Simulation summary

rhombohedral CoFe4 (space group #166) by PBE (remark: doubtful) => average DOS within approximately ±0.2 eV of the Fermi level 0.537 states/eV per atom, spin polarization near the Fermi level -5.96 %
rhombohedral Al4CoRu (space group #166), (11-20) face, 6.1 Å thick film by PBE => average DOS within approximately ±0.2 eV of the Fermi level 0.518 states/eV per atom
HgIn2, (100) slab, t ≈ 9 Å, outermost Hg atoms replaced with Au by vdW-DF-cx (remark: doubtful) => average DOS within approximately ±0.2 eV of the Fermi level 0.467 states/eV per atom
orthorhombic CCo2Se (space group #31), (100) face, 4.2 Å thick film by PW91 => average DOS within approximately ±0.2 eV of the Fermi level 1.036 states/eV per atom